First-principles data

| crystal | symmetry | case | functional | remark | result |
|---|---|---|---|---|---|
| bare (110)-oriented GaAs substrate | - | etch step *GaBr + HBr(g) → *GaBr-Br + H (on 1 As), where Br is shared with Ga (HBr splitting its H-Br bond; once the site has reacted with 1 HBr), 1.35 nm² supercell | HSE06-D3(BJ)//r2SCAN+rVV10 | not checked against measurements | adsorption energy E<sub>ads</sub> before reaction (negative = exothermic) -0.80 eV; product energy minus the sum of the isolated reactant energies -0.49 eV |
| gaseous PdCpF | - | name: (cyclopentadienyl)fluoropalladium | binary-encounter-Bethe (BEB) theory on G0W0 levels//ωB97X-D3(BJ) | not checked against measurements; a ground state's spin is unsure | total EI cross section (10 eV) 0.249 Å²; total EI cross section (12 eV) 1.02 Å²; total EI cross section (15 eV) 2.82 Å²; total EI cross section (20 eV) 6.56 Å²; total EI cross section (30 eV) 12.2 Å²; total EI cross section (50 eV) 17.1 Å² |
| amorphous indium gallium oxide with an atomic In:Ga ratio of 1:1 | - | In atom (neighbours O at 2.07, 2.09, 2.21, 2.22, 2.26 and 2.47 Å; nearest metal Ga at 2.95 Å; 3.39 Å from the defect) at an O vacancy (charge +2; the missing O was bonded to 1 In and 2 Ga; nearest metals Ga at 1.8 Å, Ga at 2.3 Å, In at 2.5 Å, In at 3.1 Å and In at 3.4 Å) | LAK ΔSCF on r2SCAN geometries | not checked against measurements; a learned potential made the glass; without the cell's charged background, about 0.2 eV higher per unit of positive charge | ΔBE(In 3d) relative to the In mean in the defect-free film -0.01 eV |
| wurtzite AlN | P63mc | Be on Al's site next to Sc on Al's site, charge +1, spin 1, about C1 symmetry, nucleus: Al with 4 N at 1.87 to 1.89 Å, 1.89 Å from the atom with the most spin | PBEsol on HSE06 geometries | not a gapped ground state in this method; the isotropic part lacks core polarization | isotropic hyperfine parameter a for ²⁷Al -10.8 MHz; ²⁷Al anisotropic hyperfine constant b (A∥ = a + 2b) 0.41 MHz |
| gas-phase dissociative ionization e⁻ + SnMe3(SMe) → SnMe3 + SMe⁺ (rearranged) + 2 e⁻ | - | - | B2GP-PLYP-D3(BJ)//ωB97X-D3(BJ) | not checked against measurements | thermodynamic threshold (T = 0 K) 11.00 eV |
| amorphous indium gallium oxide with an atomic In:Ga ratio of 3:1 | - | In atom (bonded to 6 O; to 7 O without the defect; 2.64 Å from the defect) at interstitial H (charge -1; as a hydroxyl; nearest metals In at 2.5 Å, In at 2.6 Å, In at 2.8 Å, In at 3.0 Å and In at 3.3 Å) | r2SCAN | not checked against measurements; a learned potential made the glass; it may ionize in a larger cell; metals trap two of the electrons, and in HSE06 such forms are almost never as stable as charge +1; without the cell's charged background, about 0.2 eV higher per unit of positive charge; with the core hole its sign may differ | ΔE<sub>B</sub>(In 1s, initial state) with respect to the pristine-film In average 0.02 eV; initial-state In 1s core-level binding energy shift relative to the same atom in the defect-free structure 0.13 eV |
| aqueous cleavage of the Si-Si bond of Si(OH)-Si at a corner of a ten-atom cage cut from silicon and capped with H, as on a (111) face (a cluster model of silicon) by acid hydrolysis with H3O⁺ | - | 3 additional explicit water molecules, 1 M etchant, direct pathway without adduct formation | r2SCAN-D4/SMD//B3LYP-D4 | this method missed its lab check; probably too high, as the hydronium must stay beside the bond | Gibbs free energy of association of the separated reactants into the reactant complex at 25 °C 25.8 kJ mol⁻¹; ΔG(separated reactants → TS, 25 °C) for concerted Si–O formation, Si–Si cleavage and 3 H transfers 152.0 kJ mol⁻¹; product-complex free energy at 25 °C, referenced to the free reactants -23.8 kJ mol⁻¹ |
| gas-phase ion-pair formation e⁻ + Te(OH)(OtBu) → Te(OtBu)⁺ + OH⁻ + e⁻ | - | - | B2GP-PLYP-D3(BJ)//ωB97X-D3(BJ) | not checked against measurements | thermodynamic threshold (T = 0 K) 8.92 eV |
| amorphous gallium zinc oxide with an atomic Ga:Zn ratio of 5:1 | - | Ga atom (bonded to 4 O; to 5 O without the defect; 3.77 Å from the defect) at an O vacancy (charge 0; the missing O was bonded to 3 Ga; nearest metals Ga at 1.5 Å, Ga at 1.8 Å, Ga at 2.4 Å, Zn at 3.2 Å and Ga at 3.5 Å) | r2SCAN | not checked against measurements; a learned potential made the glass; with the core hole its sign may differ | ΔE<sub>B</sub>(Ga 1s, initial state) with respect to the pristine-film Ga average 0.18 eV; initial-state Ga 1s core-level binding energy shift relative to the same atom in the defect-free structure 0.24 eV |
| titanium diboride | P6/mmm | substitutional Ta impurity at the Ti site, chemical-potential range limited by precipitation of the pure elements or by vacancies forming spontaneously, without other compounds as competing phases | optB86b-vdW on r2SCAN geometries | not checked against measurements; may not be converged with the cell's size | heat of solution of bulk tantalum at the Ti-rich limit 0.81 eV; heat of solution of bulk tantalum at the B-rich limit -2.48 eV |
| bixbyite yttrium sesquioxide | - | substitutional Si impurity at the Y site paired with an O vacancy defect, charge +3, C1 symmetry, local vibrational mode: the 2nd highest of 4 | PBEsol at r2SCAN's lattice | its lab check passed, but had no case like this | mode frequency (harmonic) 774 cm⁻¹ |
| wurtzite Al0.67Sc0.33N with Y on 16.7% of the cation sites | - | (0001) film at -1% biaxial strain, one quasi-random Al24Sc16Y8N48 cell, uniform polarization reversal through the layered hexagonal structure | HSE06 on r2SCAN+rVV10 geometries | not checked against measurements | activation barrier for ferroelectric switching 223.5 meV per formula unit |
| bare Ru(10-10) | - | ordered monolayer of the amine C12H27N (R-NH2 → RNH2*, R = dodecyl), 3.49 molecules per nm², 2 per cell | r2SCAN+rVV10 on rev-vdW-DF2 geometries | not checked against measurements | energy change per molecule on reaction of the gas with the uncoated surface (negative if energy is released) -2.40 eV; work function of the unfunctionalized surface 4.83 eV |
| third transition state (TS3) in the aqueous cleavage of the Si-Si bond of Si(SiH<sub>3</sub>)<sub>2</sub>(OH)-SiH<sub>3</sub>, a cluster model of silicon, by OH⁻ | - | no further explicit waters, etchant at 1 mol/L, associative path; at this point: H transfer | B3LYP-D4/C-PCM | - | length of the Si–Si bond to the leaving group 3.999 angstrom; imaginary frequency (absolute value) 1125 cm⁻¹ |
| carbon substituted on a Si site at the CSL interface between C54-type TiSi<sub>2</sub>(001) and Ta-terminated WC-type TaN(0001) | - | solute coverage of one atom per 1.38 nm², surface unit cells matched 7:19, relative rotation 4.2°, -1.2% and -1.8% strain on TaN, a < b < c setting | r2SCAN | this method missed its lab check; an idealized interface, with no sites tried inside the TaN; the host has moments that may be an artifact; a lower, rearranged form on a fracture surface isn't counted; may depend strongly on the coverage; the conductor would break within itself first | Δ(2γ_int) per solute atom in the Rice-Wang model, solute on the TiSi<sub>2</sub> fracture surface (negative = embrittling) -0.31 eV; solute-induced change in the work of separation per unit area, with the solute left on the TiSi<sub>2</sub> fracture surface -0.04 J m-2 |
| bare monoclinic HfO2(001) | - | surface Hf atom (bonded to 4 O, and to O of the adsorbate; 0.9 Å below the adsorbate-free surface's top heavy atom) beside reacted HCOOH (split into CHO2 (on Hf) and H (on O)), coverage 0.95 per nm² | r2SCAN+rVV10 | the surface is metastable, as it has a lower form; other products may be lower | length of the shortest hafnium–oxygen bond 1.92 angstrom; longest Hf–O bond length 2.13 angstrom; length of the Hf-O bond to the adsorbed species 2.07 angstrom |
| wurtzite ZnO with Cd on 8.33% of the cation sites | - | (0001) film at +2% biaxial strain, one quasi-random Zn44Cd4O48 cell, uniform polarization reversal through the layered hexagonal structure | PBEsol | the same calculation in r2SCAN+rVV10 missed its lab check; real films switch at far lower fields | ideal coercive field from the steepest point of the switching energy profile, forward 18.8 MV/cm; E<sub>c</sub>,int from the path's maximum slope, backward direction 18.8 MV/cm |
| the aqueous cleavage of the Si-O bond of Si(OH)2F-OSi(OH)3 (a cluster model of SiO2) by F⁻ | - | 2 further explicit waters, etchant at 1 mol/L, associative path | ωB97M-V/SMD//B3LYP-D4 | this method missed its lab check | E<sub>el</sub>(reactant complex) − E<sub>el</sub>(separated reactants) -97.6 kJ mol⁻¹; ΔE‡_el (separated reactants → TS1, Si-F bond formation) -81.7 kJ mol⁻¹; E<sub>elec</sub> rel. to isolated reactants (INT, adduct) -107.7 kJ mol⁻¹; electronic energy of the second transition state (Si–O bond breaking) with respect to the isolated reactants -35.3 kJ mol⁻¹; electronic energy of the post-reaction complex with respect to the separated reactants -98.9 kJ mol⁻¹ |
| gas-phase ligand exchange Co(acac)2 + AlH(CH3)2 → CoH(acac) + Al(acac)(CH3)2 | - | acac: acetylacetonate | ωB97X-D3(BJ) | - | transition-state entropy at 298 K and 1 bar (relative to the separated reactants, quartet path, step 1 of 2) -185.4 J/(mol K); zero-point contribution to the transition-state enthalpy (relative to the separated reactants, quartet path, step 1 of 2) 6.9 kJ/mol |
| hydroxylated (0001) surface of α-Al<sub>2</sub>O<sub>3</sub> with a bridging OH density of 15.3 nm⁻² | - | O atom (in C4H10AlO; bonded to C and Al; accepting an H bond from O) of the adsorbed product of the step O-H* + AlMe2(OiPr) → O-AlMe(OiPr)* + CH4, areal coverage of 0.73 per square nanometer | r2SCAN ΔSCF on r2SCAN+rVV10 geometries | not checked against measurements; the product may have lower forms | O 1s binding energy shift relative to O bonded to C and Al in gas-phase AlMe2(OiPr) -2.17 eV; initial-state part of the O 1s shift (relative to O bonded to C and Al in gaseous AlMe2(OiPr)) -1.26 eV |
| CCCHCCC* → CCHCC* + C2* on the Al/Ir-terminated IrAl(110) surface with 15.6 preadsorbed Al atoms/nm² | - | 1.02 nm² surface supercell | RPBE//rev-vdW-DF2 | not checked against measurements; the surface itself rearranges; an adsorbed state may be short-lived | ΔE<sub>r</sub> (each adsorbed species calculated separately) 0.42 eV |
| the reaction NH3* → NH2* + H* on Ir(111) precovered with 1.2 (Cp) per nm² | - | 1.61 nm² cell | rev-vdW-DF2 | this method missed its lab check on clean surfaces' barriers | energy barrier for the surface reaction from the adsorbed initial state 1.24 eV; E<sub>TS</sub> − E(separately adsorbed products) 0.99 eV |
| RuAl(110) with 1.0 Br per nm² on its terrace | - | etch step *RuBr + *Br → RuBr2(g) (the Ru is an adatom, and takes Br from the terrace), 1.00 nm² cell | rev-vdW-DF2//r2SCAN+rVV10 | not checked against measurements; its electronic state is in doubt; r2SCAN+rVV10's magnetism here may be an artefact; the open-shell product is less sure | reaction energy to the separated products 5.36 eV; reaction energy of the product desorption step 5.13 eV |
| 4H-carborundum | - | substitutional K impurity at the Si site, 4H, Si(k) site, charge state +1, 2 unpaired electrons, free-carrier scattering neglected, defect concentration 1 × 10²⁰ cm⁻³, directionally averaged | PBEsol (partly with r2SCAN force constants) + T-matrix and Boltzmann transport | the same calculation in r2SCAN missed its lab check on dopants that give free carriers; the defect's scattering is probably a little low; leaves out scattering by the defect's spin or reorientation; from a small supercell, whose images affect the defect strongly | reduction in lattice thermal conductivity at 300 K 72 %; excess thermal resistivity at 300 K 5.9 m K/kW |